Calculated properties

Task: estimate the PW6B95-D3(BJ)//ωB97X-D3(BJ) result for the gas-phase abstraction Cu(Me-amd) + O → Cu(CH3NC(CH3)NCH2) + OH (Me-amd: N,N'-dimethylacetamidinate) (remark: the same calculation in ωB97M-V missed its lab check on activation energies; the saddle lies below the separated products).
Answer: H(TS) − H(separated reactants) at 298 K on the triplet (S = 1) surface -173.5 kJ mol⁻¹

Q: What does ωB97M-V//ωB97X-D3(BJ) give for the gas-phase formation of Ti(CH₃O)(CH₃)Cl₂ and HCl from Ti(CH₃)Cl₃ and CH₃OH by protonolysis (remark: this method missed its lab check on activation energies)?
A: The ΔH‡(298 K) relative to separated reactants on the singlet surface is 16.5 kJ mol⁻¹.

Q: What does r²SCAN-D4//ωB97X-D3(BJ) give for the gas-phase protolysis InCp + HBr → InBr + CpH (remark: the same calculation in ωB97M-V missed its lab check on activation energies)?
A: The ΔH‡(298 K) relative to separated reactants on the singlet surface is 12.4 kJ mol⁻¹.

Q: What does r²SCAN-D4//ωB97X-D3(BJ) give for the abstraction Si(CH₃)₄(g) + NH₂(g) → Si(CH₂)(CH₃)₃(g) + NH₃(g) (remark: the same calculation in ωB97M-V missed its lab check on activation energies)?
A: The enthalpic barrier at 298 K from infinitely separated reactants along the doublet reaction path is 11.2 kJ mol⁻¹.

Task: estimate the PW6B95-D3(BJ)//ωB97X-D3(BJ) result for the gas-phase ligand exchange Rh(C2H4)2(acac) + SiH2Cl2 → Rh(C2H4)2Cl + SiH2ClOC(CH3)(CHC(CH3)(O)) (acac: acetylacetonate) (remark: not checked against measurements; the saddle lies below the separated products).
Answer: ΔH‡(298 K) relative to separated reactants on the singlet surface 55.8 kJ mol⁻¹

Task: estimate the r²SCAN-D4//ωB97X-D3(BJ) result for the abstraction Zn(C₂H₅)₂(g) + CH₃(g) → Zn(C₂H₄)(C₂H₅)(g) + CH₄(g) (remark: the same calculation in ωB97M-V missed its lab check on activation energies).
Answer: enthalpic barrier at 298 K from infinitely separated reactants along the doublet reaction path 24.9 kJ mol⁻¹

Task: estimate the ωB97M-V//ωB97X-D3(BJ) result for the gas-phase ligand exchange Rh(C2H4)2(acac) + Si2H6 → RhH(C2H4)2 + CH3C(O)CHC(CH3)OSiH2SiH3 (acac: acetylacetonate) (remark: not checked against measurements; the saddle lies below the separated products).
Answer: ΔH‡(298 K) relative to separated reactants on the singlet surface 83.5 kJ mol⁻¹

Task: estimate the ωB97M-V//ωB97X-D3(BJ) result for the vapor-phase ligand metathesis of Ta(CH₃O)₂(CH₃)₃ with Al(CH₃)₃ giving Ta(CH₃O)(CH₃)₄ and Al(CH₃O)(CH₃)₂ (remark: not checked against measurements; the saddle lies below the separated products).
Answer: ΔH‡(298 K) relative to separated reactants on the singlet surface 5.9 kJ mol⁻¹

Task: estimate the PBE0-D3(BJ)//ωB97X-D3(BJ) result for the gas-phase insertion Si(CH3)3(N(CH3)2) + GeH2 → CH3GeH2Si(CH3)2N(CH3)CH3 (remark: the same calculation in ωB97M-V missed its lab check on activation energies).
Answer: ΔH‡(298 K) relative to separated reactants on the singlet surface 31.0 kJ mol⁻¹

Q: What does PBE0-D3(BJ)//ωB97X-D3(BJ) give for the gas-phase formation of VCl₃I and HCl from VCl₄ and HI by protonolysis (remark: the same calculation in ωB97M-V missed its lab check on activation energies)?
A: The enthalpic barrier at 298 K from infinitely separated reactants along the doublet reaction path is 49.4 kJ mol⁻¹.

Q: What does PBE0-D3(BJ)//ωB97X-D3(BJ) give for the vapor-phase ligand metathesis of TiF₄ with SiCl(CH₃)₃ giving TiClF₃ and SiF(CH₃)₃ (remark: not checked against measurements)?
A: The ΔH‡(298 K) relative to separated reactants on the singlet surface is 72.2 kJ mol⁻¹.

Task: estimate the CCSD(T)//ωB97X-D3(BJ) result for the gas-phase protolysis SiH2(CH3)(N(CH3)2) + H2 → SiH3N(CH3)2 + CH4 (remark: the same calculation in ωB97M-V missed its lab check on activation energies).
Answer: ΔH‡(298 K) relative to separated reactants on the singlet surface 277.5 kJ mol⁻¹

Task: estimate the PW6B95-D3(BJ)//ωB97X-D3(BJ) result for the gas-phase formation of TaF₃I₂ and HF from TaF₄I and HI by protonolysis (remark: the same calculation in ωB97M-V missed its lab check on activation energies; the saddle lies below the separated products).
Answer: ΔH‡(298 K) relative to separated reactants on the singlet surface 33.6 kJ mol⁻¹

Task: estimate the PW6B95-D3(BJ)//ωB97X-D3(BJ) result for the gas-phase ligand exchange Cu(P(CH3)3)(acac) + BH3 → CuH(P(CH3)3) + BH2OC(CH3)(CHC(CH3)(O)) (acac: acetylacetonate) (remark: not checked against measurements).
Answer: ΔH‡(298 K) relative to separated reactants on the singlet surface 8.3 kJ mol⁻¹

Task: estimate the PBE0-D3(BJ)//ωB97X-D3(BJ) result for the gas-phase protolysis Hf(NH2)Cl3 + NH3 → Hf(NH2)2Cl2 + HCl (remark: the same calculation in ωB97M-V missed its lab check on activation energies; the saddle lies below the separated products).
Answer: ΔH‡(298 K) relative to separated reactants on the singlet surface 79.1 kJ mol⁻¹

Task: estimate the PW6B95-D3(BJ)//ωB97X-D3(BJ) result for the gas-phase abstraction Ir(Me-amd)(CO)2 + H → Ir(CH3NC(CH2)NCH3)(CO)2 + H2 (Me-amd: N,N'-dimethylacetamidinate) (remark: the same calculation in ωB97M-V missed its lab check on activation energies).
Answer: enthalpic barrier at 298 K from infinitely separated reactants along the doublet reaction path 22.1 kJ mol⁻¹

Task: estimate the CCSD(T)//ωB97X-D3(BJ) result for the gas-phase protolysis SnClF + HF → SnF2 + HCl (remark: the same calculation in ωB97M-V missed its lab check on activation energies; the saddle lies below the separated products; its basis overbinds saddles with such heavy atoms, so the barrier is probably too low).
Answer: ΔH‡(298 K) relative to separated reactants on the singlet surface -3.5 kJ mol⁻¹

Q: What does ωB97M-V//ωB97X-D3(BJ) give for the silylation channel of the gas-phase Nb(CH₃)₃Cl₂ + Si₂H₆ reaction leading to Nb(SiH₃)(CH₃)₂Cl₂ + SiH₃CH₃ (remark: not checked against measurements)?
A: The ΔH‡(298 K) relative to separated reactants on the singlet surface is 125.9 kJ mol⁻¹.

Task: estimate the PBE0-D3(BJ)//ωB97X-D3(BJ) result for the gas-phase ligand exchange Rh(Me-amd)(CO)2 + GeH4 → RhH(CO)2 + GeH3N(C(CH3)(NCH3))(CH3) (Me-amd: N,N'-dimethylacetamidinate) (remark: not checked against measurements; the saddle lies below the separated products).
Answer: ΔH‡(298 K) relative to separated reactants on the singlet surface 54.0 kJ mol⁻¹

Task: estimate the r²SCAN-D4//ωB97X-D3(BJ) result for the silylation channel of the gas-phase HfF₄ + SiHCl₃ reaction leading to Hf(SiCl₃)F₃ + HF (remark: not checked against measurements; the saddle lies below the separated products).
Answer: ΔH‡(298 K) relative to separated reactants on the singlet surface 185.1 kJ mol⁻¹

Task: estimate the PBE0-D3(BJ)//ωB97X-D3(BJ) result for the gas-phase formation of Nb(NH₂)₃Cl₂ and HCl from Nb(NH₂)₂Cl₃ and NH₃ by protonolysis (remark: the same calculation in ωB97M-V missed its lab check on activation energies; the saddle lies below the separated products).
Answer: ΔH‡(298 K) relative to separated reactants on the singlet surface 19.9 kJ mol⁻¹

Task: estimate the PW6B95-D3(BJ)//ωB97X-D3(BJ) result for the gas-phase protolysis Rh(C2H4)2Cp + CH3C(O)OH → Rh(CH3C(O)O)(C2H4)2 + CpH (remark: the same calculation in ωB97M-V missed its lab check on activation energies; part of the path wasn't followed, so the barrier may be higher).
Answer: ΔH‡(298 K) relative to separated reactants on the singlet surface 109.0 kJ mol⁻¹

Task: estimate the PBE0-D3(BJ)//ωB97X-D3(BJ) result for the gas-phase formation of AlI₃ and CH₄ from Al(CH₃)I₂ and HI by protonolysis (remark: the same calculation in ωB97M-V missed its lab check on activation energies).
Answer: ΔH‡(298 K) relative to separated reactants on the singlet surface 4.3 kJ mol⁻¹

Q: What does CCSD(T)//ωB97X-D3(BJ) give for the formation of Cu(C₂H₅)I₂ from CuI and CH₃CH₂I by gas-phase oxidative addition (remark: the same calculation in ωB97M-V missed its lab check on activation energies; a large T1 diagnostic; backside and radical paths weren't searched; its basis overbinds saddles with such heavy atoms, so the barrier is probably too low)?
A: The H(TS) − H(separated reactants) at 298 K on the triplet (S = 1) surface is 210.3 kJ mol⁻¹.